We ran rev-vdW-DF2 on the reaction H2O* → OH* + H* on Ru(0001) precovered with 1.9 (EtCp) per nm² (1.59 nm² cell) and found that its O-H bond length in the transition state (breaking bond) is 1.42 angstrom, its transition-state imaginary-mode wavenumber with immobile slab atoms, sign dropped is 1130 cm⁻¹, its total net Bader charge of the adsorbed species in the TS geometry is -0.40 e and its ZPE correction to E_a,fwd is -0.19 eV.
When surface decomposition of MoO(OH)* to MoO2* + H* on the Si termination of Mo3Si(110) is calculated with rev-vdW-DF2, the O-H bond length in the transition state (breaking bond) is 1.37 angstrom, the transition-state imaginary-mode wavenumber with immobile slab atoms, sign dropped is 1462 cm⁻¹, the total net Bader charge of the adsorbed species in the TS geometry is -1.65 e and the ZPE correction to E_a,fwd is -0.20 eV.
We ran rev-vdW-DF2 on *H2O + *F → *HF + *OH on Mo(110) and found that its O-H bond length in the transition state (breaking bond) is 3.01 angstrom, its hydrogen-fluorine distance in the activated complex (bond being formed) is 0.96 angstrom, its transition-state imaginary-mode wavenumber with immobile slab atoms, sign dropped is 161 cm⁻¹, its total net Bader charge of the adsorbed species in the TS geometry is -0.70 e and its ZPE correction to E_a,fwd is -0.07 eV.